Computed values

PBEsol run on In2Ba3As4(010) [C2/m], 8.8 Å thick film finished: electron affinity χ = 3.39 eV
PET-OMat-S (machine-learned potential) run on In3Pt12Fe [P4/mmm], In_Pt[0] (site 5 of 5), pure-element reservoirs, 32-atom supercell finished: formation energy E_f = -0.31 eV
r²SCAN run on RuPdP [F-43m], (110) surface, 7.8 Å film finished: surface formation energy = 1.65 J/m²
PBEsol run on Mo3Ti(110) [Fm-3m], 6.6 Å thick film finished: work function Φ = 4.68 eV
rev-vdW-DF2 run on CoTeI [P21/m], sheet, 1 layer finished: formation energy = -0.22 eV/atom
HISS+SOC run on Sr2VN3 [C2/c], (001) surface, 6.1 Å film finished: VBM depth below vacuum = 4.54 eV
PBEsol run on GaPOS3 [P1], Va_O[0], pure-element reservoirs, 36-atom supercell finished: formation energy E_f = 3.60 eV
HSE06 run on SrS2O [Aea2] (remark: doubtful: it includes the strain energy of another functional's geometry) finished: formation energy = -1.14 eV/atom
PBEsol run on La2CSe [R-3m] finished: elastic stiffness coefficient c44 = 57.38 GPa, νH = 0.271, longitudinal sound speed in the polycrystalline material = 4.754 km s⁻¹, polycrystalline shear wave velocity = 2.663 km s⁻¹, elastic Debye temperature θD = 306.6 K
optB88-vdW run on Ag2AuMg3, slab model of the (101) surface, around 9 Å thick, {310} surface in the parent cubic setting finished: electronic DOS in a window of about ±0.2 eV centered on the Fermi energy = 0.347 states/eV per atom
mBEEF run on zinc-blende BeSe [F-43m], Pt_Be, 1 out of 27 finished: total spin magnetic moment of the cell = 1.999 μ_B, highest spin moment of any atom = 0.815 μ_B
r²SCAN run on BiYLi2Te4 [P2/m], Va_Y[0], pure-element reservoirs, 32-atom supercell finished: formation energy E_f = 6.95 eV
PBEsol+D3(BJ) run on ordered Cd0.8Hg0.2O(001) [I4/m], 4.7 Å thick film (remark: doubtful) finished: work function Φ = 5.15 eV
optB88-vdW run on alpha-Ti3C2Si finished: electronic DOS in a window of about ±0.4 eV centered on the Fermi energy = 0.302 states/eV per atom
PBEsol run on Zn3Cd3TeS3Se2 [Cm], Va_Cd[0] (next to 1 S and 3 Se), pure-element reservoirs, 36-atom supercell (remark: doubtful: it relaxed to a cell whose proportions differ from the given one's by over 8%) finished: formation energy E_f = 3.10 eV
HSE06 run on In3YLa2SeS5 [Cm] finished: mean nearest-neighbour (NN) distance of sulfur for a coordination number of 6 = 3.066 angstrom, mean nearest-neighbour (NN) distance of selenium for a coordination number of 6 = 3.098 angstrom
r²SCAN run on Mo3TaSe4S2Te2 [Cm] (remark: doubtful: it includes the strain energy of another functional's geometry) finished: formation energy = -0.71 eV/atom
PBEsol run on Gd2NCl3 [Pbcn] finished: highest spin moment of any atom = 6.843 μ_B
r²SCAN run on Al2CuCoIr2Ti2 [P-4m2], Cu_Ir[0] (site 2 of 2), simulation box of 32 atoms finished: electronic DOS in a window of about ±0.4 eV centered on the Fermi energy = 0.439 states/eV per atom, degree of spin polarisation around EF = 29.83 %, total spin magnetic moment of the cell = 6.018 μ_B, highest spin moment of any atom = 1.523 μ_B
HSE06 run on orthorhombic YLaO3 [Pnma], Lu_Y, 1 out of 8 finished: calculated maximum gap around the Fermi energy = 6.356 eV, calculated occupied-unoccupied gap = 6.356 eV
vdW-DF3-opt2 run on K3Ag3Sb2 [R-3m] finished: bulk modulus = 23 GPa
r²SCAN run on Al4CuRu [P4/mmm], Ru_Al[0], pure-element reservoirs, 24-atom supercell finished: formation energy E_f = 1.08 eV
PBEsol+D3(BJ) run on InS, Ge_In in a sheet, 1 out of 18 (remark: doubtful) finished: work function Φ = 4.47 eV
HSE06 run on Al3MgSrSi [P3m1] (remark: doubtful: it includes the strain energy of another functional's geometry) finished: formation energy = -0.17 eV/atom
HSEsol run on celestine (SrSO4), (001) slab, 10.3 Å thick film finished: electron affinity χ = 1.37 eV
PBEsol run on Hg2ZnCd3O6 [C2/m] finished: effective mass of electrons = 0.67 m_0
HISS+SOC run on L21 InPd2Ti(110), 6.7 Å thick film (remark: doubtful: it includes the strain energy of another functional's geometry) finished: surface formation energy = 1.47 J/m²
LDA run on Al2V3C [P4132], Pb_Al, 1 out of 8 finished: electronic DOS in a window of about ±0.4 eV centered on the Fermi energy = 0.606 states/eV per atom
MS1 run on ordered Ta0.5Nb0.5W(110) [Fm-3m], 9.1 Å thick film finished: electronic DOS in a window of about ±0.2 eV centered on the Fermi energy = 0.858 states/eV per atom
PBEsol run on Ni2Co2Fe(110) [I4mm], 5.2 Å thick film finished: work function Φ = 4.88 eV
r²SCAN+D3(BJ)-ATM run on AlZn2NO2 [Cmc21], Ga_Zn, 1 out of 12 finished: substitutional energy = 0.83 eV
BEEF-vdW run on GaAlGe2S6 [P312] finished: threshold energy for strong absorption (10 per micrometer) = 2.276 eV, R at 589 nm = 30.58 %, 589 nm refractive index = 3.471, optical extinction coefficient at a wavelength of 589 nm = 0.097, 193 nm refractive index = 2.432, optical extinction coefficient at a wavelength of 193 nm = 1.920